{"formula": "cubic GaAs", "case": "(V_As–Ga_As) defect complex, defect charge 0, electron spin 1/2, point symmetry ~C1", "xc": "PBEsol on HSE06 geometries", "integrated spin density summed over all As sites [electrons]": 0.41, "integrated spin density summed over all Ga sites [electrons]": 0.59}